ScxY1−xN (x = 0.246) (space group #225), substitutionally disordered alloy
functional: DFT (r2SCAN)
volume: 13.9 Å³/atom